First-principles data

Compound & Space group & Theory & Result \\
\hline
CuAlTeS & Cc & r2SCAN meta-GGA & elastic constant (C46) -1.0 GPa \\
Mn3(PO4)2 & P21/c & r2SCAN+U & elastic constant (C44) 34.7 GPa; elastic constant (C55) 39.0 GPa; elastic constant (C66) 42.5 GPa; elastic constant (C15) 11.7 GPa; elastic constant (C25) 1.0 GPa; elastic constant (C35) 5.4 GPa \\
ordered TiTe₁.₅Se₀.₅ & Pm, no. 6 & r2SCAN+rVV10 & elastic constant (C11) 87.7 GPa; elastic constant (C12) 22.3 GPa; elastic constant (C13) 13.0 GPa; elastic constant (C22) 87.9 GPa; elastic constant (C23) 13.9 GPa; elastic constant (C33) 31.6 GPa \\
Hf₂Ni₂Pd & P4/mbm, no. 127 & r2SCAN meta-GGA & elastic constant (C11) 243 GPa; elastic constant (C12) 147 GPa; elastic constant (C13) 136 GPa; elastic constant (C33) 233 GPa; elastic constant (C44) 72.7 GPa; elastic constant (C66) 77.2 GPa \\